{"compound": "H atom transfer from adsorbed MoH₂ to the Si-terminated (112) surface of tetragonal MoSi₂, leaving MoH*", "method": "r²SCAN+rVV10//rev-vdW-DF2", "remark": "the same calculation in rev-vdW-DF2 missed its lab check; the barrier may be too low, as DFT didn't follow the whole path", "activation barrier from the adsorbed reactant [eV]": 0.71}
{"compound": "FeAl", "space_group": "Pm-3m", "system": "slip by 1/2[1-11] on (110)", "method": "LDA on r²SCAN geometries", "remark": "not checked against measurements", "unstable stacking fault energy (relaxed only along the normal) [mJ/m²]": 897, "fault energy after the whole slip (relaxed only along the normal) [mJ/m²]": 292}
{"compound": "Si", "space_group": "Fd3̄m", "system": "Fe interstitial at the perfect screw (0°) dislocation, Burgers vector 1/2⟨110⟩, line along ⟨110⟩, core structure: glide set, reconstructed with a double period, one defect per 15.4 Å of line", "method": "r2SCAN", "remark": "this method missed its lab check", "binding energy to the dislocation (positive if they attract, Fermi level 0.21 eV above the valence band) [eV]": 0.54, "binding energy to the dislocation (positive if they attract, Fermi level 0.57 eV above the valence band) [eV]": 0.54}
{"compound": "the gas-phase dissociation InHCl2 → InHCl + Cl", "method": "ωB97M-V//ωB97X-D3(BJ)", "remark": "not checked against measurements", "bond dissociation energy at 0 K [eV]": 3.95}